| formula | space group | method | result | measured |
|---|---|---|---|---|
| monoclinic silicon diphosphate | - | r²SCAN | hole mass (along b) 2.8 m_e; hole mass (at 2° from the normal to the bc plane) 5.7 m_e; hole mass (at 2° from c) 31 m_e | - |
| PbTe | P63/mmc | r2SCAN+rVV10 | hole mass (in the ab plane) 0.39 m_e; hole mass (along c) 0.14 m_e | PbTe (halite, Fm-3m): hole mass = 0.14 m_e (density-of-states) |
| BiLaRa2O6 | R-3 | r²SCAN | hole mass (in the ab plane) 3.5 m_e; hole mass (along c) 3.7 m_e | - |
| GaYSr | Pnma | r²SCAN | hole mass (along b) 0.19 m_e; hole mass (along c) 1.1 m_e; hole mass (along a) 2.2 m_e | - |
| SrCuSe2O8 | P-1 | r²SCAN | hole mass (at 16° from b) 12 m_e; hole mass (at 18° from a) 22 m_e | - |
| Sn3Bi2S8 | C2/m | r2SCAN+rVV10 | hole mass (at 12° from [101]) 0.27 m_e; hole mass (at 22° from c) 1.1 m_e; hole mass (along b) 2.0 m_e | - |
| CuKRbBr4 | P21/m | r2SCAN+rVV10 | hole mass (at 6° from the normal to the bc plane) 12 m_e; hole mass (at 6° from c) 18 m_e; hole mass (along b) 46 m_e | - |
| KMgInCl4 | P21/m | r2SCAN+rVV10 | hole mass (along b) 1.2 m_e; hole mass (at 8° from the normal to the ab plane) 1.8 m_e; hole mass (at 8° from a) 7.0 m_e | - |
| AgLaSe2 | P21/c | r2SCAN+rVV10 | hole mass (along [101]) 0.20 m_e; hole mass (at 3° from [10−1]) 0.98 m_e; hole mass (along b) 1.5 m_e | - |
| BiTlSeCl2 | Cmcm | r2SCAN+rVV10 | hole mass (along a) 0.087 m_e; hole mass (along c) 0.098 m_e; hole mass (along b) 5.6 m_e | - |
| CrInO4Cl | C2/m | r²SCAN | hole mass (along b) 1.7 m_e; hole mass (at 2° from a) 4.5 m_e; hole mass (at 2° from the normal to the ab plane) 17 m_e | - |
| SnAg2Te2 | Pm | r2SCAN+rVV10 | hole mass (along a) 0.25 m_e; hole mass (along b) 0.32 m_e; hole mass (normal to the ab plane) 0.58 m_e | - |